DFT results

diffusion of the Si self-interstitial in bulk NiSi2 was studied in DFT-PBEsol (remark: the same calculation in r2SCAN missed its lab check; the defect's lowest form includes an antisite, and might come apart), where its energy barrier for migration equals 0.95 eV.